At the PBE level, Cd4SSeTe2 [R3m] (+4.5% biaxial strain in the (0001) plane) (remark: doubtful: the gap is so narrow that the bands may be inverted) shows a hole conductivity effective mass (directional harmonic mean) of 0.215 m_0.